a-In-Ga-O (cation ratio In:Ga = 1:1), O atom (bonded to 2 In and 2 Ga; 3.42 Å from the defect) at interstitial H (charge +1; as a hydroxyl; nearest metals In at 2.5 Å, Ga at 2.5 Å, Ga at 2.7 Å, Ga at 3.1 Å and Ga at 3.1 Å) by LAK on r²SCAN geometries (remark: such values missed their lab check; a learned potential made the glass; includes a lasting rearrangement of the glass) → ¹⁷O quadrupolar coupling constant C_Q 2.97 MHz
originally bare ZrN(100) in which 7.2 N per nm² were replaced by 3 F apiece, surface unit cell of 0.84 nm² by r²SCAN+rVV10 (remark: a rebuilt layer, which a real surface needn't reach) → mean net atomic charge (Bader) before modification, surface Zr that gains 1 added F neighbors 1.91 e, average Bader charge on surface Zr atoms with 1 added F, after surface modification 2.06 e, dbb(Zr–N), mean over intact back bonds, before modification, surface Zr bonded to 1 added F 2.288 Å, ⟨d(Zr–N)⟩ of the intact back bonds after modification for surface Zr bonded to 1 of the added F atoms 2.267 Å
wurtzite GaN (P63mc), interstitial Be, charge +2, atom: Be with 3 N at 1.68 Å and 6 Ga at 2.26 to 2.60 Å, part of the defect by r²SCAN ΔSCF (remark: such values missed their lab check, which had only other elements; functionals differ on Be's initial-state shifts) → Be 1s initial-state CLS vs. Be_Ga (q = -1) 2.79 eV, final-state contribution to the Be 1s core-level shift relative to Be on the Ga site in charge state -1 -0.03 eV
PbTiO3 perovskite, coherent (110) film in the Pm phase at -2% in-plane strain, pseudocubic axes chosen so that a ≤ b by DFT (LDA) (remark: not checked against measurements; the cell is polar, so this may be a frozen ferroelectric's response; one mode may be slightly unstable) → ionic polarisation using formal charges 43.0 μC cm⁻²
amorphous In-Ga-Zn oxide (In:Ga:Zn = 3:1:2), O atom (bonded to 2 In and 2 Zn; 2.93 Å from the defect) at an O vacancy (charge +2; the missing O was bonded to 2 In and 1 Zn; nearest metals Zn at 2.2 Å, In at 2.3 Å, In at 2.4 Å, Zn at 2.7 Å and In at 3.0 Å) by DFT (r2SCAN) (remark: not checked against measurements; a learned potential made the glass; includes a lasting rearrangement of the glass; without the cell's charged background, about 0.2 eV higher per unit of positive charge; with the core hole its sign may differ) → ΔEB(O 1s, initial state) with respect to the pristine-film O average -0.24 eV, initial-state ΔBE(O 1s) vs. the same atom without the defect 0.23 eV
bare, unpassivated (-111) surface of the monoclinic polymorph of HfO2, C atom (in C12H10Co2O6; bonded to O, C and 2 Co) of reacted dicobalt hexacarbonyl tert-butylacetylene (rearranged), θ = 0.76 nm⁻² by HSE06 ΔSCF on r²SCAN+rVV10 geometries (remark: its lab check passed, but had no case like this; other products may be lower; less sure, as electrons probably drifted into a level that the hole pulls down) → C 1s core ionization energy (relative to the vacuum level of the surface with no adsorbate, calibrated using one experimental peak) 291.95 eV
product complex of the gas-phase reaction Ru(EtCp)(dmpd) + Si(NH2)4 → Ru(dmpd)(NH2) + Si(NH2)3(cyclo[C(CH2CH3)CHCHCHCH]), singlet; second reactant: a molecular model of an amino group; surface modeled: silicon nitride; dmpd: 2,4-dimethylpentadienyl by ωB97X-D3(BJ) → Ru–C separation for the bond that undergoes scission in the reaction 3.96 Å, Ru–C Mayer BO (bond cleaved in the reaction) 0.03, Si–N separation for the bond that undergoes scission in the reaction 1.93 Å, Si–N Mayer BO (bond cleaved in the reaction) 0.85, separation of the ruthenium and nitrogen atoms between which the reaction forms a bond 2.14 Å, MBO of the Ru–N bond that forms in the reaction 0.47
the aqueous cleavage of the W-O bond of WO2(OH)-OWO2OH (a cluster model of WO3) by HCl, 3 further explicit waters, etchant at 1 mol/L, its parts already together, a path on which the metal first binds the new group by ωB97M-V/C-PCM//B3LYP-D4 (remark: this method missed its lab check; includes the metal's uptake of water; the metal may hold too few waters; forms with a further bridge, which can be much lower, were left out) → reactant-complex free energy at 25 °C, referenced to the free reactants -55.1 kJ mol⁻¹, intermediate free energy referenced to the free reactants (bond not yet broken, entering group other than water bonded to the metal, 25 °C) -93.3 kJ mol⁻¹, relative free energy of TS2 at 25 °C (W-O cleavage, separated reactants taken as zero) -42.6 kJ mol⁻¹, free energy of the product complex with respect to the isolated reactants at 25 °C -60.4 kJ mol⁻¹
polar orthorhombic (Pca21) HfO2 with Sr on 3.12% of the cation sites and compensating vacancies on 1.56% of the O sites, (001) film, in-plane biaxial strain +2%, a single quasi-random Hf31SrO63 configuration, best (lowest) unconstrained path found for reversing P in 32 f.u. by DFT-PBEsol (remark: not checked against measurements; the path passes a structure below both polar states; its saddle is one of uniform reversal) → polarization switching barrier 16.9 meV per formula unit
reaction Ni(acac)2* → Ni(acac)* + acac* on Ni/Si-terminated NiSi(111) precovered with 3.9 CH3 per nm², 1.54 nm² cell, acac: acetylacetonate by harmonic transition-state theory on optB88-vdW//rev-vdW-DF2 (remark: the same calculation in rev-vdW-DF2 missed its lab check on clean surfaces' barriers; the path may rise further; a lower path may have been missed; any barrier to entering the layer is left out; only an estimate, as no saddle converged; may be too fast, as any rise to the separated fragments isn't counted; DFT didn't follow the whole path) → decadic logarithm of the reactive sticking coefficient at 300 °C in the absence of blocking by the layer 0.0
C54 TiSi2(001)/TiN(111) (N-terminated) coincidence interface with As at a substitutional Si site, one solute per 1.38 nm² of interface, 7:19 surface-cell match, rotation angle 4.2°, TiN under -3.1% and -3.6% in-plane strain, a shortest, c longest by RPBE (remark: the same calculation in r2SCAN missed its lab check; an idealized interface, with no sites tried inside the TiN; the host has moments that may be an artifact; the conductor would break within itself first; the fracture surfaces are metastable) → ΔW_sep per solute atom (Rice-Wang), solute on the TiSi2 fracture surface, negative for embrittlement -1.20 eV
amorphous In-Ga-Zn oxide (In:Ga:Zn = 5:1:6), O atom (bonded to 4 In; 3.51 Å from the defect) at interstitial H (charge +1; as a hydroxyl; nearest metals Ga at 2.6 Å, In at 2.7 Å, In at 2.8 Å, In at 2.9 Å and Zn at 3.3 Å) by DFT (r2SCAN) (remark: such values missed their lab check; a learned potential made the glass) → ¹⁷O quadrupolar coupling constant C_Q -2.71 MHz, electric field gradient asymmetry parameter 0.17